1. CaMg5ZnCu (C2/m): HSE06 hybrid DFT (remark: doubtful: it includes the strain energy of another functional's geometry) E − E(Imm2 ordering) 1.153 meV/atom
2. Sr2LuInTe4 (P2/m), at 3 GPa: DFT (PBEsol) mean atomic volume 30.8 Å³/atom
3. Ta6PdSn (P3): OFR2 (remark: doubtful: it includes the strain energy of another functional's geometry) formation energy -0.07 eV atom⁻¹
4. scheelite-type BaWO4 (I4_1/a): r2SCAN meta-GGA mean atomic volume 16.9 Å³/atom
5. In3Al4P4As3 (R3m), at 1.5 GPa: DFT (PBEsol) mean atomic volume 23.1 Å³/atom
6. SrCu2O2 (I4_1/amd): PBEsol+U mean atomic volume 14.3 Å³/atom
7. YCoF6 (R-3), at the lattice parameters of InCoF6: r2SCAN meta-GGA mean nearest-neighbour distance 1.932 angstrom, mean Y-site bond distance (CN = 6) 2.172 angstrom
8. VGeO4 (I41md): DFT (PBEsol) maximum spin magnetic moment on a single atom 0.842 Bohr magnetons
9. MoAsO5 (C2/c), at p = 4 GPa: optB88-vdW electronic density of states near the Fermi level (within about 0.4 eV) 0.361 states/eV per atom, spin polarisation in the vicinity of the Fermi level 45.78 %, maximum spin magnetic moment on a single atom 0.719 Bohr magnetons
10. AlB2 (P6/mmm), uniaxial strain ∥ [11-20]: +3%: r2SCAN meta-GGA ρ 3.099 g/cm³, mean nearest-neighbour distance 1.941 angstrom, largest Al–ligand distance in the first coordination shell 2.408 angstrom; vs experimental value: unstrained AlB2 (hexagonal, P6/mmm): density = 3.1 g/cm³
11. quadruple perovskite SrCu3Sn4O12: r2SCAN meta-GGA formation energy -1.70 eV atom⁻¹
12. TaRu2 (P6422): r2SCAN meta-GGA mean atomic volume 15.3 Å³/atom